First-principles data

When adsorbed MoOCl4 on tetragonal MoSi2(112) (Si termination, 5.6 I/nm² preadsorbed) (1.24 nm² cell) is calculated with rev-vdW-DF2 (remark: the surface itself rearranges; the layer rearranges into a higher form than its reference, and a lower one may exist; the search may have missed a lower arrangement of the layer), the nearest surface Si distance from adsorbate Cl is 2.21 angstrom, the nearest surface Si distance from adsorbate O is 1.67 angstrom, the longest intra-adsorbate Mo-Cl bond length is 2.71 angstrom and the adsorbate Mo–O bond length is 1.87 angstrom.